Zr in place of Al at the 180° domain wall on (21-30) in wurtzite AlN (an IDB* with a kink every 2½ cells, whose step moves those kinks, charge +1, one defect per 123 Å² of wall) was studied in r2SCAN+rVV10, where its shortest Zr bond length at the most stable site at the domain wall equals 2.02 Å, its Bader partial charge of the zirconium atom at its most favorable site at the domain wall equals 2.32 e, its shortest bond length of Zr in the energetically favoured domain equals 2.04 Å and its q$_{Bader}$(Zr) in the preferred domain equals 2.31 e.